Calculated properties

Compound  Case  Functional  Remark  Molecular E_ads, negative for exothermic adsorption [eV]
methylated amorphous SiO2 as a model for SiOCH, with 2.8 Si–CH3 nm⁻² and 1.4 OH nm⁻²  (ethylcyclopentadienyl)(pyrrolyl)ruthenium adsorbed, 1.45 nm² surface unit cell  optB88-vdW//r²SCAN+rVV10  not checked against measurements; one patch of a glass that a learned potential made; the slab may have a lower form  -1.28
clean (0001) surface of ruthenium  (1-ethyl-1,4-cyclohexadiene)(ethylbenzene)ruthenium adsorbed on a full inhibitor layer of ethanol (bound by EtOH → C2H5O* + ½ H2; 5.7 per nm²), 1.57 nm² surface unit cell  rev-vdW-DF2//r²SCAN+rVV10  not checked against measurements  -0.67
clean (110) surface of tungsten  dichlorobis(cyclopentadienyl)hafnium adsorbed on a full inhibitor layer of acetic acid (bound by AcOH → C2H3O2* + ½ H2; 7.4 per nm²), less one molecule per cell,, 1.48 nm² surface unit cell  rev-vdW-DF2//r²SCAN+rVV10  not checked against measurements; its electronic state is in doubt  -0.38
amorphous Si3N4 with 4.3 NH2 and 4.3 NH per 100 Å² of surface  Hf(NO3)4 adsorbed on a full inhibitor layer of acetylacetone (enol) (bound by Hacac + NH2* → C5H7O2* + NH3; 3.4 per nm²), less one molecule per cell,, 1.16 nm² surface unit cell  HSE06-D3(BJ)//r²SCAN+rVV10  not checked against measurements; one patch of a glass that a learned potential made; the slab has a lower form  -1.45
bare TiN(100) surface  bis(ethylbenzene)molybdenum adsorbed on a full inhibitor layer of bis(dimethylamino)dimethylsilane (bound by SiMe2(NMe2)2 → SiC4H12N* + C2H6N*; 1.1 per nm²), 1.78 nm² surface unit cell  optB88-vdW//r²SCAN+rVV10  not checked against measurements; a structure isn't fully relaxed  -1.01